Calculated properties

rutile iridium dioxide; vdW-DF2; density of states within about 0.2 eV of the Fermi level: 0.575 states/eV per atom
Si4CSn3 in Pm, at 2 GPa; GGA-PBEsol (remark: doubtful: the k-mesh, or the interpolation on it, may be too coarse); density of states within about 0.2 eV of the Fermi level: 0.196 states/eV per atom
trigonal MoNbTiN₃ in P3m1; revTPSS; density of states within about 0.2 eV of the Fermi level: 0.441 states/eV per atom
TiMoSe2S2 in P-6m2, -3% biaxial strain in the (0001) plane; PBE+D3(BJ); density of states within about 0.2 eV of the Fermi level: 0.289 states/eV per atom; energy relative to the unstrained cell: 20.07 meV/atom; mean in-plane stress, positive in tension: -5.682 GPa
CrTaSe4 in Cmmm; vdW-DF; density of states within about 0.2 eV of the Fermi level: 0.415 states/eV per atom; spin polarisation near the Fermi level: 56.99 %; largest spin moment on one atom: 2.917 μB
WMoN2 in P-3m1, -1% biaxial strain in the (0001) plane; GGA-PBE; density of states within about 0.2 eV of the Fermi level: 0.449 states/eV per atom; mean Fermi velocity: 7.279 10⁵ m/s; energy relative to the unstrained cell: 4.700 meV/atom; mean in-plane stress, positive in tension: -6.956 GPa
trigonal SnVS₃Se in P3m1; DFT-LDA; density of states within about 0.2 eV of the Fermi level: 0.432 states/eV per atom; spin polarisation near the Fermi level: 74.44 %; largest spin moment on one atom: 1.083 μB
MnP-type iron monophosphide in Pnma, +4.5% biaxial strain in the (001) plane; GGA-PBE (remark: doubtful); density of states within about 0.2 eV of the Fermi level: 0.296 states/eV per atom